compound & symmetry & theory & result & expt. \\
\hline
Fe5Ga & C2/m & r²SCAN & mass per unit volume 8.07 g cm⁻³; decomposition energy ΔE$_d$ (compound minus competing phases) -5 meV/atom; cohesive energy (E$_{coh}$) 4.45 eV/atom; electronic density of states at the Fermi level N(E$_F$) 0.47 per eV per atom & - \\
Gd$_2$SiO$_5$ & Pnma, no. 62 & r²SCAN & mass per unit volume 6.81 g cm⁻³; decomposition energy ΔE$_d$ (compound minus competing phases) 90 meV/atom; cohesive energy (E$_{coh}$) 6.84 eV/atom & Gd2SiO5 (P21/c): density = 6.71 g/cm³ (298 K, Ce-activated) \\
CuZn$_{35}$O$_{36}$ & P3m1, no. 156 & r²SCAN & mass per unit volume 5.72 g cm⁻³; decomposition energy ΔE$_d$ (compound minus competing phases) 12 meV/atom; cohesive energy (E$_{coh}$) 3.79 eV/atom & - \\
MnRh6Zn5 & Cmmm & r²SCAN & mass per unit volume 10.36 g cm⁻³; decomposition energy ΔE$_d$ (compound minus competing phases) -3 meV/atom; cohesive energy (E$_{coh}$) 4.05 eV/atom; electronic density of states at the Fermi level N(E$_F$) 0.54 per eV per atom & - \\